- bilayer CdC4N2H4Cl2: r2SCAN+rVV10 (remark: this method failed a lab check: normal stiffness) kn 60.2 GPa/nm
- β-(AlₓIn₁₋ₓ)₂O₃ (x = 0.75)/β-(InₓGa₁₋ₓ)₂O₃ (x = 0.125) interface (substrate: β-In₀.₂₅Ga₁.₇₅O₃(001)): a dielectric-dependent hybrid with spin–orbit coupling conduction band offset (β-In₀.₂₅Ga₁.₇₅O₃ relative to β-Al₁.₅In₀.₅O₃) -0.929 eV, calculated band gap Eg of β-Al₁.₅In₀.₅O₃ 5.995 eV, calculated band gap Eg of β-In₀.₂₅Ga₁.₇₅O₃ 4.739 eV
- film of SmRh(100) on NbC(100): r2SCAN+rVV10 interfacial work of separation 3.32 J m⁻², minimum interfacial distance 2.07 Å, Φ(SmRh) − Φ(NbC) 0.48 eV
- LaCuO₃(011̄2)/tetragonal HfO₂(001) interface: r2SCAN+rVV10 with HSE06 band edges (remark: this method failed a lab check: a barrier's change between two metals on one substrate) Ec − EF at the interface 3.59 eV, EF − Ev at the interface 2.72 eV
- P-62m CaAgP(10-10) on I4/mmm Cs2HgO2(001): r2SCAN+rVV10 with HSE06 band edges valence band offset (CaAgP relative to Cs₂HgO₂) 3.31 eV, conduction band offset (CaAgP relative to Cs₂HgO₂) 0.04 eV
- Si0.4375Ge0.5625/Ge on Si(001): HSE06 with spin–orbit coupling conduction band offset (Ge relative to Si₀.₄₃₇₅Ge₀.₅₆₂₅) 0.195 eV, valence band offset (Si₀.₄₃₇₅Ge₀.₅₆₂₅ relative to Ge) -0.473 eV, calculated band gap Eg of Si₀.₄₃₇₅Ge₀.₅₆₂₅ 0.733 eV, calculated band gap Eg of Ge 0.455 eV
- PdTe(101̄0)/CrN(100) interface: r2SCAN+rVV10 with HSE06 band edges (remark: this method failed a lab check: a barrier's change between two metals on one substrate) Ec − EF at the interface 0.66 eV, EF − Ev at the interface 0.96 eV
- Pnnm PtGe2(110) on C2/m BaBiO3(111): r2SCAN+rVV10 with HSE06 band edges (remark: this method failed a lab check: a barrier's change between two metals on one substrate) Ec − EF at the interface -0.45 eV, EF − Ev at the interface 1.04 eV
- PdSb/α-Ga₂O₃(0001): r2SCAN interfacial energy γ 1.59 J m⁻²
- BiSc0.5In0.5O3/Sr0.5Ca0.5ZrO3 on BiScO3(001): a dielectric-dependent hybrid with spin–orbit coupling (remark: this method failed a lab check: barrier for electrons) conduction band offset (Sr₀.₅Ca₀.₅ZrO₃ relative to BiSc₀.₅In₀.₅O₃) 1.114 eV
- Pd₂Si/AlSb(110): r2SCAN interfacial energy γ 0.44 J m⁻²
- film of cubic CuI(110) on Sr₃GeO(100): r2SCAN+rVV10 interfacial work of separation 1.25 J m⁻², minimum interfacial distance 2.21 Å, interface dipole potential 1.39 eV